Calculations on the second transition state in the aqueous cleavage of the Si-H bond of Si(OH)3-H by F⁻ (3 further explicit waters, etchant at 1 mol/L, associative path; at this point: Si-H breaks) with B3LYP-D4/C-PCM yield a Si-H distance (bond to the leaving group) of 2.318 Å and a magnitude of the imaginary frequency of 360 cm-1.
Calculations on the intermediate in the aqueous oxidation of the Si-H bond of Si(AsH2)(SiH3)(OH)-H (a cluster model of silicon with arsenic) by HO2⁻ (3 further explicit waters, etchant at 1 mol/L, multistep oxidation; at this point: adduct) with B3LYP-D4/C-PCM yield a Si-H distance (bond to the leaving group) of 1.491 Å.
With B3LYP-D4/C-PCM, we obtain for the second intermediate in the aqueous cleavage of the Si-H bond of SiH(SiH3)2-H (a cluster model of silicon) by OH⁻ (2 further explicit waters, etchant at 1 mol/L, associative path; at this point: with the bond broken and a new group on the center) a Si-H distance (bond to the leaving group) of 3.457 Å, a Si-O distance (new bond) of 1.652 Å and an angle between the new bond and the bond to the leaving group of 37 degrees.
Calculations on gaseous SiH2Br2⁺ (doublet, cation of: dibromosilane) with ωB97X-D3(BJ) yield a Si-H distance (center to ligand) of 1.463 Å, a Si-Br distance (center to ligand) of 2.242 Å, a Br-Si-Br angle of 80 degrees, a Br-Si-H angle of 112 degrees and a H-Si-H angle of 121 degrees.
Calculations on the reactant complex of the gas-phase insertion SiH(CH3)3 + SiHCl → CH3Si(CH3)2SiH2Cl (singlet) with ωB97X-D3(BJ) yield a Si-H distance (bond that the reaction breaks) of 1.57 Å, a Si-H Mayer bond order (bond that the reaction breaks) of 0.57, a Si-Si distance (bond that the reaction forms) of 2.95 Å, a Si-Si Mayer bond order (bond that the reaction forms) of 0.26, a Si-H distance (bond that the reaction forms) of 1.73 Å and a Si-H Mayer bond order (bond that the reaction forms) of 0.36.
With B3LYP-D4/C-PCM, we obtain for the first transition state in the aqueous oxidation of the Si-H bond of Si(GeH3)2F-H (a cluster model of SiGe) by peracetic acid (3 further explicit waters, etchant at 1 mol/L, multistep oxidation; at this point: Si-O forms and 2 H transfers) a Si-H distance (bond to the leaving group) of 1.489 Å, a magnitude of the imaginary frequency of 493 cm-1, a Si-O distance (forming bond) of 1.958 Å and an angle between the forming bond and the bond to the leaving group of 79 degrees.
With B3LYP-D4/C-PCM, we obtain for the first transition state in the aqueous oxidation of the Si-H bond of Si(OH)-H on an edge of a ten-atom cage cut from silicon and capped with H, as on a (100) face (a cluster model of silicon) by HO2⁻ (3 further explicit waters, etchant at 1 mol/L, multistep oxidation; at this point: Si-O forms) a Si-H distance (bond to the leaving group) of 1.520 Å, a magnitude of the imaginary frequency of 116 cm-1, a Si-O distance (forming bond) of 2.319 Å and an angle between the forming bond and the bond to the leaving group of 173 degrees.
Calculations on the bimolecular gas-phase exchange SiH3N(CH3)2 + AlCl3 → SiH2ClN(CH3)2 + AlHCl2 with ωB97X-D3(BJ) yield a Si-H distance (reacting bond in the first reactant) of 1.49 Å, a Si-H Mayer bond order (reacting bond in the first reactant) of 0.95, a Hirshfeld charge on the Si in the first reactant of 0.34 e, a Al-Cl distance (reacting bond in the second reactant) of 2.07 Å, a Al-Cl Mayer bond order (reacting bond in the second reactant) of 1.27 and a Hirshfeld charge on the Al in the second reactant of 0.54 e.
Calculations on gaseous SiH2(vinyl)⁺ (singlet, cation of: dihydrido(vinyl)silicon) with ωB97X-D3(BJ) yield a Si-H distance (center to ligand) of 1.469 Å, a Si-C distance (center to ligand) of 1.779 Å, a smallest C-Si-H angle of 118 degrees, a largest C-Si-H angle of 123 degrees and a H-Si-H angle of 119 degrees.
Calculations on gaseous SiHMeCl⁻ (singlet, anion of: chlorohydrido(methyl)silicon) with ωB97X-D3(BJ) yield a Si-H distance (center to ligand) of 1.538 Å, a Si-C distance of 1.940 Å, a Si-Cl distance of 2.248 Å, a C-Si-Cl angle of 96 degrees, a C-Si-H angle of 96 degrees and a Cl-Si-H angle of 94 degrees.
Calculations on the first intermediate in the aqueous cleavage of the Si-H bond of Si-H on the dimer of a nine-atom cage cut from Si(100) and capped with H (a cluster model of silicon) by F⁻ (3 further explicit waters, etchant at 1 mol/L, associative path; at this point: adduct) with B3LYP-D4/C-PCM yield a Si-H distance (bond to the leaving group) of 1.497 Å, a Si-O distance (new bond) of 1.879 Å and an angle between the new bond and the bond to the leaving group of 90 degrees.
Calculations on the first transition state in the aqueous cleavage of the Si-H bond of Si(GeH3)(SiH3)(OH)-H (a cluster model of SiGe) by OH⁻ (3 further explicit waters, etchant at 1 mol/L, associative path; at this point: Si-O forms and H transfer) with B3LYP-D4/C-PCM yield a Si-H distance (bond to the leaving group) of 1.478 Å, a magnitude of the imaginary frequency of 676 cm-1, a Si-O distance (forming bond) of 2.590 Å and an angle between the forming bond and the bond to the leaving group of 73 degrees.
With B3LYP-D4/C-PCM, we obtain for the intermediate in the aqueous cleavage of the Si-H bond of Si(GeH3)2F-H (a cluster model of SiGe) by OH⁻ (3 further explicit waters, etchant at 1 mol/L, associative path; at this point: adduct) a Si-H distance (bond to the leaving group) of 1.492 Å, a Si-O distance (new bond) of 1.710 Å and an angle between the new bond and the bond to the leaving group of 120 degrees.
With B3LYP-D4/C-PCM, we obtain for the second transition state in the aqueous oxidation of the Si-H bond of Si(GeH3)2(SiH3)-H (a cluster model of SiGe) by HO2⁻ (3 further explicit waters, etchant at 1 mol/L, multistep oxidation; at this point: H-O forms, Si-H breaks and O-O breaks) a Si-H distance (bond to the leaving group) of 1.582 Å and a magnitude of the imaginary frequency of 677 cm-1.
Calculations on gaseous SiHI (name: iodosilylene) with ωB97X-D3(BJ) yield a Si-H distance of 1.518 Å, a Si-I distance of 2.438 Å and a H-Si-I angle of 93 degrees.
Calculations on the transition state of the gas-phase oxidative addition RhCl(CO) + SiH2Cl2 → RhH(SiHCl2)Cl(CO) (triplet path, step 2 of 2) with ωB97X-D3(BJ) yield a Si-H distance (bond that the reaction breaks) of 3.53 Å, a Si-H Mayer bond order (bond that the reaction breaks) of 0.00, a Rh-Si distance (bond that the reaction forms) of 2.28 Å, a Rh-Si Mayer bond order (bond that the reaction forms) of 0.97, a Rh-H distance (bond that the reaction forms) of 1.67 Å and a Rh-H Mayer bond order (bond that the reaction forms) of 0.81.